DFT-r2SCAN run on amorphous InGaZnO4 quenched at 3 K/ps, In atom (neighbours O at 2.10, 2.15, 2.15, 2.15, 2.21 and 2.52 Å; nearest metal Zn at 2.92 Å; 3.08 Å from the defect) at interstitial H (charge 0; as H on metal; nearest metals Zn at 1.8 Å, Zn at 2.1 Å, In at 2.6 Å, Zn at 2.8 Å and In at 3.1 Å) (remark: a learned potential made the glass; the structure isn't a minimum in HSE06; this form is never the stable one in HSE06) finished: N_s↑ − N_s↓ in the atom's PAW sphere = -0.001 electrons, p-orbital spin population in the atom's PAW sphere = -0.001 electrons, d spin density integrated over the atom's PAW sphere = 0.000 electrons